Computed values

At the ωB97X-D3(BJ) level, gaseous GeMe2 (name: dimethylgermanium) (remark: a structure keeps a stray imaginary mode) shows a zero-point energy of 1.928 eV.
At the ωB97X-D3(BJ) level, gaseous VO (name: vanadium monoxide) shows a zero-point energy of 0.068 eV and a harmonic wavenumber of 1091 cm-1.